Computed values

Crystal	Space group	Case	Theory	Remark	Result
PbFCl-type LaSeF	P4/nmm	-	r²SCAN	-	magnetic moment 0.00 μB/atom
NiRh2O4	Imma	-	r²SCAN+U	-	volume 11.0 Å³/atom
AgAsF<sub>6</sub>	No. 148	-	r²SCAN+U	-	density 4.40 g/cm³; energy above competing phases -118 meV/atom
Gd<sub>2</sub>RhAl<sub>3</sub>	No. 194	-	GGA-PBE	-	volume 19.7 Å³/atom
MgMn<sub>2</sub>MoO<sub>6</sub>	No. 146	-	r²SCAN	-	density 4.99 g/cm³; cohesive energy 5.32 eV/atom
CoNiBe<sub>2</sub>	No. 225	element: Ni, temperature: 1200, vacancies: 2	PET-MAD, by classical dynamics	an upper limit	log10 of Ni's tracer diffusion coefficient (or its upper limit) at 1200 K with 2% of its sites empty, in dynamics under a universal potential -7.82 cm²/s
TiNbTe4	P3m1	-	r²SCAN+rVV10	-	volume 28.0 Å³/atom
CeMgIrIn<sub>3</sub>	No. 63	-	r²SCAN	-	formation energy -0.48 eV/atom
half-Heusler TiNiSi	-	-	r²SCAN	-	magnetic moment 0.00 μB/atom
Li<sub>7</sub>Fe<sub>2</sub>N<sub>3</sub>	No. 191	-	r²SCAN	-	density 2.57 g/cm³; energy above competing phases 47 meV/atom; cohesive energy 3.28 eV/atom; states at Fermi level 0.04 per eV per atom
K<sub>2</sub>Mg<sub>5</sub>AlPb<sub>2</sub>	No. 139	-	r²SCAN	-	volume 28.6 Å³/atom
BaSrS<sub>4</sub>	No. 13	-	r²SCAN+rVV10	-	density 3.60 g/cm³; energy above competing phases 49 meV/atom; cohesive energy 4.41 eV/atom